DFT results

[PBE] gallium(III) sulfide(11-20) slab [R-3c, rhombohedral], slab thickness = 9.3 Å: surface energy = 0.30 J/m²
[SevenNet-l3i5 (machine-learned potential)] hafnium platinum silicide HfPtSi [Pnma, orthorhombic], (010) face, slab thickness = 7.7 Å: surface energy = 1.75 J/m²
[MACE-MPA-0 (machine-learned potential)] Ga3PAsSb(11-20) slab [P3m1, trigonal], slab thickness = 8.1 Å: surface energy = 0.47 J/m²
[SevenNet-0 (machine-learned potential)] HfSiC2(11-20) slab [P3m1, trigonal], slab thickness = 8.3 Å: surface energy = 1.95 J/m²
[MACE-MPA-0 (machine-learned potential)] Na4PdPtAs4 [C2/m], (100) surface, 20.4 Å film: surface energy = 0.27 J/m²
[PBE] hafnium niobium chromium nitride HfNbCrN3 [P3m1, trigonal], (11-20) face, slab thickness = 9.5 Å (remark: doubtful): surface energy = 2.12 J/m²
[PBE] hafnium tantalum niobium oxide HfTa2NbO8 [Imm2, orthorhombic], (010) face, slab thickness = 7.0 Å: surface energy = 0.71 J/m²
[PET-OMAD-S (machine-learned potential)] WZ indium arsenide(10-10) slab, slab thickness = 14.9 Å: surface energy = 0.47 J/m² [measured: InAs (F-43m): surface energy = 0.43 J/m² (single crystal, (110) face, indentation)]
[PBE] zirconium titanium nitride ZrTi2N3 [P-3m1, trigonal], (10-10) face, slab thickness = 10.6 Å (remark: doubtful: it includes the strain energy of another functional's geometry): surface energy = 2.54 J/m²
[r2SCAN] lanthanum copper oxyselenide(100) slab [P4/nmm, tetragonal], slab thickness = 4.0 Å: surface energy = 0.73 J/m²
[PBEsol] cobalt antimonate(100) slab [P42/mnm, tetragonal], slab thickness = 7.0 Å: surface energy = 1.27 J/m²
[PBE] intermetallic RuIr2NiAl4(10-10) slab [R-3m, rhombohedral], slab thickness = 6.0 Å (remark: doubtful: it includes the strain energy of another functional's geometry): surface energy = 2.27 J/m²
[PET-OMat-S (machine-learned potential)] intermetallic FeCoNi(11-20) slab [P3m1, trigonal], slab thickness = 6.3 Å: surface energy = 2.37 J/m²
[PBE] ZnMgSSe(11-20) slab [P3m1, trigonal], slab thickness = 6.1 Å: surface energy = 0.43 J/m²
[LDA] Sc2Ni2Sn [P4/mbm], (100) surface, 7.0 Å film: surface energy = 1.96 J/m²
[PBEsol] titanium chromium nitride TiCrN2 [P4/mmm, tetragonal], (110) face, slab thickness = 8.3 Å: surface energy = 1.40 J/m²